DFT results

## Nb-doped WS₂ (10^20.3 cm⁻³) grown at 1100 °C with an anion share of 0.87
Our DFT code (r2SCAN) results
log₁₀(p/cm⁻³): 20.30
dopant supersaturation: -0.414 eV

## SnS–10% SnSe solid solution with 10^18.55 cm⁻³ Li doping, grown at 400 °C (anion share 1)
Our DFT code (r2SCAN) results
log₁₀(p/cm⁻³): 19.79

## solid solution of 15 mol% BAs in BP, Si-doped at a level of 10^17.45 cm⁻³, grown under hydrogen (10^−1 bar, 700 °C, anion share 0) and thermally annealed at 600 °C
VASP (PBEsol with hybrid band edges) results
log₁₀(p/cm⁻³): 17.32
acceptor ionization energy EA: 0.0771 eV
common logarithm of the compensating charge per cubic centimetre: 14.53
dopant supersaturation: -0.108 eV

## 950 °C-grown CuGaSe₂ + 40% CuGaS₂ alloy (anion share 1, Cu share 1, Zn dopant at 10^20.55 atoms/cm³)
HSE (33% exact exchange) defect energies in mass action results
log₁₀(p/cm⁻³): 19.84
dopant supersaturation: -0.0555 eV